Computed values

compound	space group	case	theory	remark	pair association energy (negative favors association) [eV]
Ta2W4PS9Se2	P1	middle pair	MACE-MPA-0 (machine-learned potential)	doubtful: it includes the strain energy of another functional's geometry	-0.021
Rb2K4Tl2SeCl7	P1	far pair	PBEsol	-	-1.681
Rh6Bi3Te8Se	P1	close pair	r2SCAN	doubtful: the reference from which the result counts may be unsound	0.054
Ni10Ag2ZnSb3	Pmm2	close pair	BEEF-vdW	doubtful: it includes the strain energy of another functional's geometry	-0.762